When SrNiP (P63/mmc) (wavelength: 633, thickness: 10) is calculated with DFT-r2SCAN, the minimum principal-axis plasma energy ħω_p,min is 0.81 eV, the optical reflectance for 633 nm light is 50 %, the −ε_1/ε_2 at 633 nm is 0.06, the L* value is 77, the a* is -10 and the b* is 19. When AlF₄Li (Cccm) is calculated with DFT-HSE06, the theoretical direct band gap is 9.82 eV. We ran r²SCAN+rVV10, harmonic on Pd₃S₁₀Se₄W₄ (C2) and found that its r2SCAN frequency of the lowest optical mode at Γ (negative values denote imaginary frequencies) is 5 cm^-1, its r2SCAN frequency of the highest-lying Γ phonon before the LO-TO correction is 441 cm^-1, its lowest cell-doubling phonon frequency (r2SCAN, negative if imaginary) is 3 cm^-1, its r²SCAN minimum phonon frequency (negative if imaginary, otherwise set to 0) is 0 cm^-1, its phonon cutoff frequency from r2SCAN is 441 cm^-1 and its ⟨ω_ph⟩ (r2SCAN) is 244 cm^-1. When Ag2GaTe2I (I-4m2) is calculated with DFT-HSE06, the net spin moment is 0.0 Bohr magnetons per atom. When B₄NiTi₃ (Pmmm) is calculated with DFT-r2SCAN, the ρ is 5.24 g/cm^3, the decomposition energy (negative if stable) is 17 meV/atom, the cohesive energy of the solid is 6.35 eV per atom and the D(E_F) is 0.45 per eV per atom. We ran DFT-r2SCAN on Pd₅Ti (Cmmm) and found that its α_sol (flat surface) is 35 %, its −ε_1/ε_2 at 633 nm is 0.12, its optical reflectance for 633 nm light is 67 %, its luminous transmittance in daylight (10 nm film) is 11 %, its polarization-dependent reflectance difference (633 nm) is 2 points and its intermediate-to-maximum principal plasma frequency ratio is 0.96. When I₂Sr (Fm3̄m) is calculated with r²SCAN+rVV10, the ρ is 4.48 g/cm^3, the decomposition energy (negative if stable) is 53 meV/atom and the cohesive energy of the solid is 3.51 eV per atom. In experiments on I2Sr (Pbca), the density is 4.55 g/cm³ and the cohesive energy is 225.5 kcal/mol. We ran PBEsol with the coupling to phonons on Zr4RhCu (I422) and found that its Sommerfeld constant γ is 34.54 mJ/(mol K²).